amorphous Al2O3 with 7.2 F per nm², surface Al atom (bonded to 3 O and F, and to C of the adsorbate; 1.4 Å below the adsorbate-free surface's top heavy atom) beside reacted GaMe3 (split into C2H6Ga (on F) and CH3 (on Al)), coverage 0.90 per nm²
functional: r²SCAN ΔSCF on r²SCAN+rVV10 geometries
remark: its lab check passed, but had no case like this; one small patch, and a learned potential made the glass; the surface is metastable, as it has a lower form; other products may be lower
XPS chemical shift of Al 2p3/2 from the substrate component: -0.18 eV
Al 2p3/2 initial-state shift vs. the substrate line: -0.20 eV
relaxation contribution to the Al 2p3/2 chemical shift with respect to the substrate peak: 0.02 eV

bare NiAl (110) substrate, surface Al atom (bonded to 6 Ni and 2 Al, and to N of the adsorbate; 0.4 Å above the adsorbate-free surface's top heavy atom) beside intact adsorbed Sn(NMe2)4, θ = 1.08 nm⁻²
functional: RPBE ΔSCF on r²SCAN+rVV10 geometries
remark: its lab check passed, but had no case like this; partly dissociated, with a bond stretched by over 18%
XPS chemical shift of Al 2p3/2 from the substrate component: 0.24 eV